TiHf$_{2}$VO$_{8}$ [C222], in the TiHf$_{2}$NbO$_{8}$ lattice by DFT (PBEsol) => net magnetic moment 0.08 μB/atom
La2MgN3 [Immm] by hybrid DFT (HSE06) => density of states within about 0.2 eV of the Fermi level 0.692 states/eV per atom